monoclinic Al4SrS7 in C2/c was studied in DFT (LDA), where its calculated band gap equals 2.53 eV. Within DFT-HSE06, tetragonal Hg2SiS4 in I-4 is found to have a calculated band gap of 2.19 eV. tetragonal AuNiTaTi in P4mm was studied in PBEsol+DMFT, where its calculated band gap equals 0.00 eV. rhombohedral BaGeF6 in R-3m (keeping the BaSiF6 lattice) was studied in DFT-HSE06, where its calculated band gap equals 8.74 eV. Within MS1, rhombohedral In7AsSb6 in R3m is found to have a calculated band gap of 0.00 eV. La2IrGaSb in P4/mmm was studied in r²SCAN+rVV10, where its calculated band gap equals 0.00 eV. orthorhombic Cs3H2F in Fmmm was studied in DFT-HSE06, where its calculated band gap equals 3.58 eV. tetragonal Zn3AuNi2 in P4/mmm (keeping the Ni2AuCu3 lattice) was studied in DFT-HSE06, where its calculated band gap equals 0.00 eV. Within r²SCAN-L, cubic Al4Rh3Cu in Im-3m is found to have a calculated band gap of 0.00 eV. hexagonal PbIr in P63/mmc was studied in HSE12s, where its calculated band gap equals 0.00 eV. Within GW (G₀W₀@PBE), monoclinic PtTeCl2 in P21/m is found to have a calculated band gap of 2.26 eV. RbLiSe in P4/nmm was studied in DFT-HSE06, where its calculated band gap equals 3.31 eV. Ca3LaFe4C4 in I4mm (-0.5% biaxial strain in the (100) plane) was studied in MS-B86bl, where its calculated band gap equals 0.00 eV. orthorhombic ZrAg2K2S4 in C222 was studied in DFT-r2SCAN, where its calculated band gap equals 2.25 eV. Within DFT-r2SCAN, rhombohedral AuK2Cs3Sb2 in R-3m (biaxially strained by +2.4% in the (0001) plane) is found to have a calculated band gap of 1.37 eV. tetragonal RhLaMgSi2 in I-4m2 was studied in DFT-PBEsol, where its calculated band gap equals 0.00 eV.